Calculated properties

Q: What does r2SCAN meta-GGA give for MgScNi4 [#216]?
A: The average volume per atom is 13.0 Å3/atom.